Crystal  Case  Method  Remark  Result
gas-phase reaction HfCp2Cl2 + cyclo[OSiH2OSiH2] → Hf(OSiH2OSiH2Cl)Cp2Cl  second reactant: a molecular model of a siloxane ring of two Si; surface modeled: silica  PW6B95-D3(BJ)//ωB97X-D3(BJ)  not checked against measurements  activation enthalpy ΔH‡ at 298 K for the singlet pathway from isolated reactants -28.6 kJ mol⁻¹
the third intermediate in the aqueous cleavage of the Si-N bond of Si(NH2)2F-NHSiH3 (a cluster model of silicon nitride) by acid hydrolysis with H3O⁺  6 further explicit waters, etchant at 1 mol/L, associative path; at this point: adduct  ωB97M-V/SMD//B3LYP-D4  -  Si–N(leaving group) Wiberg bond index 0.82; IAO net charge q(Si) of the central atom 1.84 e; leaving N atom charge (IAO) -1.18 e; WBI(Si–O, new bond) 0.75
an As dangling bond (backed by one Al, one Ga and one In) near the interface of Al2O3 on As-terminated In0.5Ga0.5As(001)  1.0 Å into the In0.5Ga0.5As from interface 2, the lower As-terminated (001) face of In0.5Ga0.5As against Al2O3, total charge 0, reaction: As• + H2 → As-H + H  r2SCAN+rVV10  one path at one site in one model; the released atom ends up bonded, not free; not checked against measurements  forward activation energy 0.78 eV
gaseous Ti(MeCp)Br3⁻  doublet, anion of: tribromo(methylcyclopentadienyl)titanium  ωB97X-D3(BJ)  -  shortest Ti–C bond length (central atom to ligand) 2.316 Å; longest centre–ligand distance r$_{max}$(Ti–C) 2.384 Å; shortest Ti–Br bond length (central atom to ligand) 2.478 Å; longest centre–ligand distance r$_{max}$(Ti–Br) 2.509 Å; smallest ∠(Br–Ti–Br) 98 degrees; maximum Br-Ti-Br angle 106 degrees